VIrGa, slab model of the (10-10) surface, ≈12-Å-thick layer, indices in the ordered crystal's lattice basis
functional: r2SCAN meta-GGA
DOS near E_F (about ±0.2 eV): 0.771 states/eV per atom